Calculated properties

* La2Ge2Se [R-3m], (01-15) facet: r²SCAN+D4 surface energy 0.7 J/m2
* Sr-Rh-Cd compound SrRhCd [P21/c], (100) facet: DFT (r2SCAN) surface energy 0.8 J/m2
* CuNpS2 [P21/c], (001) surface: DFT (r2SCAN) surface energy 0.7 J/m2
* RbIO3 [R3m], (11-20) surface: r²SCAN+rVV10 surface energy 0.4 J/m2
* neodymium platinum boride (NdPt3B) [P4mm], (112) facet: DFT (r2SCAN) surface energy 1.5 J/m2
* rubidium sulfide (Rb2S3) [Cmc21], (001) facet: r²SCAN+rVV10 (remark: may be polar) surface energy 0.4 J/m2
* Ag-Au-In compound Ag2Au2In [C2/c], (010) facet: DFT (r2SCAN) surface energy 0.8 J/m2
* mercury antimonide (HgSb2) [I4122], (100) facet: r²SCAN+rVV10 surface energy 0.4 J/m2
* La4Ti3O12 [R-3], (10-17) surface: DFT (r2SCAN) surface energy 1.1 J/m2
* zirconium selenide (Zr2Se3) [R-3], (2-1-13) facet: DFT (r2SCAN) surface energy 0.5 J/m2
* Ag2CdSnSeS3 [Cm], (001) facet: r²SCAN+rVV10 (remark: may be polar) surface energy 1.0 J/m2
* cadmium aluminum bismuth telluride (CdAlBiTe) [R3m], (11-20) facet: DFT-PBEsol surface energy 0.3 J/m2
* P2-NaCoO2 [P63/mmc], (10-12) facet, spin polarization neglected: r²SCAN+U surface energy 1.6 J/m2
* BaAu2GeS4 [I222], (010) facet: r²SCAN+rVV10 surface energy 0.3 J/m2
* potassium nitride (KN5) [Pnma], (101) facet: DFT (r2SCAN) surface energy 0.1 J/m2
* Sc-Pt-Cu compound Sc3PtCu2 [P-3m1], (11-20) facet: DFT (r2SCAN) surface energy 1.4 J/m2
* Ca2Si2As3P [C2], (11-1) surface: DFT (r2SCAN) surface energy 0.6 J/m2
* TaBr4Cl [P-1], (1-10) facet: DFT (r2SCAN) surface energy 0.0 J/m2
* strontium praseodymium copper selenide (SrPrCuSe3) [Pnma], (101) facet: r²SCAN+rVV10 surface energy 0.7 J/m2
* Ag2CdSiSe3S [Cm], (111) facet: DFT (r2SCAN) surface energy 0.4 J/m2
* RuIr2 [Immm], (010) surface: DFT (r2SCAN) surface energy 3.2 J/m2
* LiNbO3-type ZnTiO3 [R3c], (11-26) surface: r²SCAN+U surface energy 1.3 J/m2
* silver gallium telluride (Ag2GaTe3) [Cc], (001) facet: r²SCAN+rVV10 surface energy 0.4 J/m2
* CuAlGeS4 [I-4], (001) facet: DFT (r2SCAN) surface energy 0.7 J/m2
* Th-Sc-Co compound ThSc2Co9 [R-3m], (01-18) facet: DFT (r2SCAN) surface energy 2.0 J/m2
* Sr2ZnGe2OS6 [P-421m], (110) facet: r²SCAN+rVV10 surface energy 0.7 J/m2
* yttrium indium oxide (Y4In2O) [I4/mmm], (001) facet: DFT (r2SCAN) surface energy 0.8 J/m2
* magnesium zinc platinum oxide (MgZnPtO4) [Imma], (001) facet: DFT (r2SCAN) surface energy 1.5 J/m2
* zirconium rhenium phosphide (Zr9Re4P) [P63/mmc], (21-30) facet: DFT (r2SCAN) surface energy 2.0 J/m2
* C2F4 [P21/c], (100) facet: r²SCAN+rVV10 surface energy 0.1 J/m2
* Ag2Mo3Te3O16 [C2], (010) surface: DFT (r2SCAN) (remark: may be polar) surface energy 0.4 J/m2
* calcium vanadium oxide (Ca2VO3) [P-3m1], (10-12) facet: r²SCAN+U surface energy 0.9 J/m2